SrZnSbF in P4/nmm was studied in r2SCAN+rVV10, where its energy of formation equals -2.00 eV/atom.
Cs3SbSe4 in P21/m was studied in r2SCAN+rVV10, where its energy of formation equals -1.05 eV/atom.
Tl4Te3 in I-43d was studied in r2SCAN+rVV10, where its energy of formation equals -0.27 eV/atom.
LiInSnSe4 in I-4 was studied in r2SCAN+rVV10, where its energy of formation equals -0.75 eV/atom.
Within rev-vdW-DF2, MgC2 in P42/mnm is found to have an energy of formation of 0.35 eV/atom. When it is measured, the formation enthalpy is 20 kcal/mol (298 K).
Within PBEsol, ThZnSi in P-6m2 is found to have an energy of formation of -0.65 eV/atom.
Cs3Sn2F7 in Fmm2 was studied in r2SCAN, where its energy of formation equals -2.70 eV/atom.
SrBeI4 in I41/a was studied in r2SCAN+rVV10, where its energy of formation equals -1.24 eV/atom.
LuZrRh2 in Fm-3m was studied in r2SCAN, where its energy of formation equals -0.90 eV/atom.
Within r2SCAN, LiIn2Ga in P4/mmm is found to have an energy of formation of -0.16 eV/atom.
HfIrSi in P-62m was studied in PBEsol, where its energy of formation equals -1.10 eV/atom.
potassium bismuth sulfide (KBiS2) in R-3m was studied in HSE06, where its energy of formation equals -0.83 eV/atom.
Within r2SCAN, K4Ca3(CO3)5 in P-62m is found to have an energy of formation of -2.19 eV/atom.
CaGaAlAs2 in R3m was studied in r2SCAN+rVV10, where its energy of formation equals -0.81 eV/atom.
Within r2SCAN+rVV10, ordered TlI0.75Br0.25 in Im-3m is found to have an energy of formation of -0.76 eV/atom.
Within r2SCAN, NaCuSb in F-43m is found to have an energy of formation of -0.14 eV/atom.
Ac2PdSb2Te2 in P4mm was studied in r2SCAN+rVV10, where its energy of formation equals -1.32 eV/atom.
Within PBEsol, cubic Laves phase LaAl2 in Fd-3m is found to have an energy of formation of -0.50 eV/atom. When LaAl2 (Fd-3m) is measured, the formation enthalpy is -36 kcal/mol (298 K).
Within r2SCAN, Pd2AuHg in I4/mmm is found to have an energy of formation of -0.21 eV/atom.
Within r2SCAN, BaTiB2O6 in Cm is found to have an energy of formation of -2.98 eV/atom.
SmLuO3 in P63cm was studied in r2SCAN, where its energy of formation equals -3.76 eV/atom.
Ra3Au2 in R-3m was studied in r2SCAN, where its energy of formation equals -0.60 eV/atom.
AlSBr in Pca21 was studied in r2SCAN+rVV10, where its energy of formation equals -1.26 eV/atom.
Within HSE06, Pb2ZrTiO6 in R3 is found to have an energy of formation of -2.45 eV/atom.